DFT results

Compound; Space group; Functional; Remark; Electron effective mass [m0]
Sr3Sc2Ag2O5Se2; I4/mmm; r2SCAN+D3(BJ); -; 0.41
trigonal Mg3Zn3Se5Te; P3m1; LAK; -; 0.19
Ag2In2Zr2Te3Se3; Pm; MGGAC; doubtful; 0.94
triclinic Cs2Sb2SSe3; P1; DFT (r2SCAN); -; 0.66
monoclinic Cu2Al2S3Te; C2; mBJ; -; 0.32
rhombohedral zinc indium aluminum sulfide (Zn3InAlS6); R3; r2SCAN+D4; -; 0.26
monoclinic AgAl2O3Br; Cm; HSE12; -; 0.36
monoclinic Sr4S3O; C2/m; DFT (r2SCAN); -; 0.66
tetragonal Rb2ZrClBr5; I4mm; r2SCAN+rVV10+SOC; doubtful; 1.43
rhombohedral francium potassium chloride (FrKCl2); R-3m; DFT-PBEsol; -; 0.38
tetragonal rubidium gold fluoride (Rb2AuF5); P4/mmm; DFT-PBEsol; doubtful; 2.15
orthorhombic Cu2CdSnTe2S2; Fmm2; HISS; -; 0.15
rhombohedral cadmium zinc selenide (Cd3Zn4Se7); R3m; hybrid DFT (HSE06); -; 0.12
LaScSe2O2; Aea2; HISS; -; 0.43
RbNaTl2BrCl3; Pm; LAK; -; 0.78
tetragonal cesium rubidium telluride (Cs3RbTe2); P-4m2; vdW-DF3-opt1; -; 0.30
orthorhombic K4Ga3BC4; Imm2; hybrid DFT (HSE06); -; 0.29
tetragonal K2CdSiSe4; I-42m; HSEsol; -; 0.24
BaCd2S3; Immm; DFT (r2SCAN); -; 0.18
monoclinic rubidium sodium scandium telluride (RbNa2Sc3Te6); Cm; DFT-PBEsol; doubtful; 0.67
Ti3Pt3Pb2Si; P3m1; DFT (r2SCAN); doubtful: two programs disagree under PBEsol; 1.41
monoclinic Y2ScCuAg2O6; C2; DFT (r2SCAN); -; 0.67
Cs2K2Mg4Sb3As; I4mm; r2SCAN+SOC; -; 0.19
rhombohedral Pb7S2Se3Te2; R3m; DFT (LDA); -; 0.45